Calculated properties

## p(2×2)-O/Ir(111) (0.25 ML, fcc hollow), C atom (bonded to 2 H, N and C; C-N 1.39 Å, C-C 1.51 Å) of intact adsorbed SiH3(NEt2), 0.98 nm⁻² coverage
r2SCAN ΔSCF on r2SCAN+rVV10 geometries results
remark: its lab check passed, but had no case like this; at best metastable, as a reacted form is lower
core-level C 1s binding energy (from the Fermi level, calibrated to one measured line): 284.84 eV

## amorphous SiO2 surface with 4.1 OH groups per square nanometer, reaction O-H* + O-SnMe3* → (O)2SnMe2* + CH4 (later ligand exchange; following O-H* + SnMe4 → O-SnMe3* + CH4; the grafted Sn is bonded to one O of the surface), simulation cell of area 1.45 nm²
r2SCAN+rVV10 results
remark: not checked against measurements; one patch of a glass that a learned potential made
reaction energy (to the separated products, at the best site found): -0.40 eV